Computed values

- YbTe, (001) slab, about 12 Å thick, with Zn for the outermost Yb: DFT-PBEsol (remark: doubtful) near-Fermi-level density of states (DOS, window half-width ≈ 0.2 eV) 4.727 states/eV per atom
- L10 NiZn [P4/mmm], (110) surface, 7.7 Å film: DFT-PBEsol near-Fermi-level density of states (DOS, window half-width ≈ 0.2 eV) 0.523 states/eV per atom
- TiCoNi2Al2 [P3m1], (11-20) surface plane, 6.2 Å film: DFT-PBE near-Fermi-level density of states (DOS, window half-width ≈ 0.2 eV) 0.934 states/eV per atom
- TiTaRu2 [Fm-3m], (110) surface plane, 4.4 Å film: DFT-PBE (remark: doubtful) near-Fermi-level density of states (DOS, window half-width ≈ 0.2 eV) 0.799 states/eV per atom
- TaW [Cmmm]: AM05 near-Fermi-level density of states (DOS, window half-width ≈ 0.2 eV) 0.724 states/eV per atom, mean Fermi speed 6.550 10⁵ m/s
- W2Ta [P-3m1], (10-10) surface plane, 11.8 Å film: DFT-PBEsol near-Fermi-level density of states (DOS, window half-width ≈ 0.2 eV) 0.682 states/eV per atom
- delafossite PdCoO2 [R-3m], (11-20) surface plane, 5.6 Å film: DFT (LDA) near-Fermi-level density of states (DOS, window half-width ≈ 0.2 eV) 0.662 states/eV per atom
- Ni2PClBr2 [Pmm2], sheet, 2 layers: PBE+D3(BJ) near-Fermi-level density of states (DOS, window half-width ≈ 0.2 eV) 0.365 states/eV per atom, spin polarisation in the vicinity of the Fermi level 1.44 %, maximum atom-resolved spin moment 0.784 Bohr magnetons
- TiNbGe4 [F222], (110) surface plane, 8.7 Å film: DFT-PBEsol near-Fermi-level density of states (DOS, window half-width ≈ 0.2 eV) 0.707 states/eV per atom
- Ca2Au2Pb [P4/mbm], (100) surface, 7.9 Å film: DFT-r2SCAN (remark: doubtful) near-Fermi-level density of states (DOS, window half-width ≈ 0.2 eV) 0.522 states/eV per atom
- TiS, (11-20) film, about 11 Å thick, with Se for the outermost S: PW91 near-Fermi-level density of states (DOS, window half-width ≈ 0.2 eV) 0.548 states/eV per atom, spin polarisation in the vicinity of the Fermi level 15.36 %, maximum atom-resolved spin moment 0.776 Bohr magnetons
- CaN2 [I4/mmm], (100) surface plane, 7.1 Å film: PBE+D4 near-Fermi-level density of states (DOS, window half-width ≈ 0.2 eV) 0.406 states/eV per atom
- half-Heusler LuAuSn: DFT-PBEsol near-Fermi-level density of states (DOS, window half-width ≈ 0.2 eV) 0.071 states/eV per atom
- PtSn4 [Ccce], (001) surface plane, 12.8 Å film: DFT-r2SCAN near-Fermi-level density of states (DOS, window half-width ≈ 0.2 eV) 0.428 states/eV per atom
- Ta2C, (11-20) slab, about 8 Å thick, with Nb for the outermost Ta: DFT-r2SCAN near-Fermi-level density of states (DOS, window half-width ≈ 0.2 eV) 0.725 states/eV per atom
- TiS2 [P-3m1], 2D sheet, 1 layer: LDA (VWN) (remark: doubtful) near-Fermi-level density of states (DOS, window half-width ≈ 0.2 eV) 0.174 states/eV per atom
- NbW3C4 [Imm2], (100) surface, 5.9 Å film: DFT-PBE near-Fermi-level density of states (DOS, window half-width ≈ 0.2 eV) 0.604 states/eV per atom
- α-ThSi2-type LaSi2 [I41/amd]: DFT (LDA) near-Fermi-level density of states (DOS, window half-width ≈ 0.2 eV) 0.465 states/eV per atom
- Ti2TaMo3 [Cmmm], (010) surface plane, 4.6 Å film: DFT-PBEsol near-Fermi-level density of states (DOS, window half-width ≈ 0.2 eV) 1.418 states/eV per atom
- NbZn3, (111) slab, about 9 Å thick: DFT-PBEsol near-Fermi-level density of states (DOS, window half-width ≈ 0.2 eV) 0.695 states/eV per atom
- TiCo [Pm-3m], (110) surface plane, 10.4 Å film: DFT-r2SCAN (remark: doubtful) near-Fermi-level density of states (DOS, window half-width ≈ 0.2 eV) 0.603 states/eV per atom, spin polarisation in the vicinity of the Fermi level 35.81 %, maximum atom-resolved spin moment 1.257 Bohr magnetons
- NbW2S6 [Cm], 2D sheet, 1 layer: rev-vdW-DF2 near-Fermi-level density of states (DOS, window half-width ≈ 0.2 eV) 0.360 states/eV per atom
- ZrNi, (001) slab, about 8 Å thick, with Pt for the outermost Ni: DFT-PBE near-Fermi-level density of states (DOS, window half-width ≈ 0.2 eV) 0.916 states/eV per atom
- Li3Ag [P6_3/mmc]: DFT-PBEsol near-Fermi-level density of states (DOS, window half-width ≈ 0.2 eV) 0.363 states/eV per atom
- NbSiAs [P4/nmm]: PBE+SOC near-Fermi-level density of states (DOS, window half-width ≈ 0.2 eV) 0.206 states/eV per atom
- NiPt, (110) film, about 12 Å thick ({100} on the underlying cubic axes), with Fe for the outermost Pt: DFT-PBE near-Fermi-level density of states (DOS, window half-width ≈ 0.2 eV) 1.267 states/eV per atom, spin polarisation in the vicinity of the Fermi level -61.10 %, maximum atom-resolved spin moment 3.130 Bohr magnetons
- HfTa2C3 [I4/mmm], (001) surface, 6.7 Å film: r²SCAN+SOC (remark: doubtful) near-Fermi-level density of states (DOS, window half-width ≈ 0.2 eV) 0.235 states/eV per atom
- TiPtSi2 [Pmn2_1], (100) surface plane, 8.1 Å film: RPBE+SOC near-Fermi-level density of states (DOS, window half-width ≈ 0.2 eV) 0.492 states/eV per atom
- L10 NiFe [P4/mmm], (110) surface, 14.0 Å film: DFT-PBEsol near-Fermi-level density of states (DOS, window half-width ≈ 0.2 eV) 0.843 states/eV per atom, spin polarisation in the vicinity of the Fermi level -41.81 %, maximum atom-resolved spin moment 2.887 Bohr magnetons
- LuVS6 [Pm], sheet, 1 layer: vdW-DF-C09 near-Fermi-level density of states (DOS, window half-width ≈ 0.2 eV) 0.286 states/eV per atom
- VSnS3Se [P21/m], sheet, 2 layers: DFT (LDA) near-Fermi-level density of states (DOS, window half-width ≈ 0.2 eV) 0.549 states/eV per atom, spin polarisation in the vicinity of the Fermi level 21.59 %, maximum atom-resolved spin moment 0.523 Bohr magnetons
- SrFe2As2 [I4/mmm]: DFT-r2SCAN (remark: doubtful) near-Fermi-level density of states (DOS, window half-width ≈ 0.2 eV) 0.587 states/eV per atom